| Compound | Symmetry | Case | Method | Result |
|---|---|---|---|---|
| Ca3Au7Sn2Ge2 | Imm2 | - | DFT-r2SCAN | elastic stiffness constant C44 31.2 GPa; elastic stiffness constant C55 35.7 GPa; elastic stiffness constant C66 26.3 GPa |
| ordered Sc3In1.5Ga0.5 | P2_1/m | - | DFT-r2SCAN | volume 22 Å^3/atom |
| CsAgMgBr4 | P21/m | - | r2SCAN+rVV10 | b-axis hole mass mh,b 0.60 m_0 |
| Ni5Pt | Cm | - | DFT-r2SCAN | worst-axis resistivity scaling figure of merit ρ0 × λ 11.9 ×10⁻¹⁶ Ω m²; spin polarization of the current 51 % |
| LiAg2PaS4 | P2/m | - | r2SCAN shifted to the HSE06 gap | refractive index extrapolated to infinite wavelength 2.78; ε_inf 7.73; refractive index at 589 nm 3.28; birefringence Δn at long wavelengths 0.316; birefringence (λ = 589 nm) 0.502; absorption threshold for vertical transitions at α = 1 μm⁻¹ 1.84 eV |
| Ge13Si18P | Pm | - | DFT-r2SCAN | shortest Si–P bond length 2.31 Å; nearest-neighbour spacing d(Si–Si) 2.35 Å; shortest Ge–Si bond length 2.39 Å; shortest Ge–P bond length 2.40 Å |
| Ni3AlB | P63/mmc | - | DFT-r2SCAN | unscreened intraband plasma energy 4.36 eV; ħω of the lowest plasmon 17.44 eV; localised surface plasmon Q factor (−ε1/ε2) for 633 nm light 0.32; solar-weighted absorptance of an optically thick sample 44 %; fraction of daylight transmitted by a 10-nm-thick film 45 %; spectral width of the indefinite-permittivity range 0.00 eV |
| URuAl | P-62m | Mössbauer hyperfine parameters of 99Ru | DFT-r2SCAN | average isomer shift relative to Ru metal 0.15 mm/s |
| LiMnH4P4O14 | P-1 | - | r2SCAN+U+rVV10 shifted to the HSE06 gap | absorption threshold for vertical transitions at α = 1 μm⁻¹ 4.52 eV; calculated absorption edge offset above Eg 0.54 eV; absorption threshold for vertical transitions at α = 10 μm⁻¹ 5.44 eV; direct absorption coefficient at 589 nm 0.00 per μm; ideal solar cell efficiency for a 0.5 μm thick absorber with direct absorption only 0.0 % |
| Ti4W2Ga3C3 | C2/c | - | DFT-r2SCAN | volume 13 Å^3/atom |
| MgMn2AuN | P4/mmm | - | DFT-r2SCAN | magnitude of the Mn quadrupole coupling constant 73.5 MHz; highest pure quadrupole resonance frequency of manganese 21.8 MHz; nitrogen electric field gradient (Vzz) -1.74 ×10²¹ V/m²; EFG asymmetry parameter η at the N site 0.00; magnitude of the N quadrupole coupling constant 0.862 MHz; highest pure quadrupole resonance frequency of nitrogen 0.647 MHz |
| C10H8O5 | P-1 | - | r2SCAN+rVV10 shifted to the HSE06 gap | refractive index extrapolated to infinite wavelength 1.78; ε_inf 3.17; refractive index at 589 nm 1.84; birefringence Δn at long wavelengths 0.535; birefringence (λ = 589 nm) 0.607; νd 17 |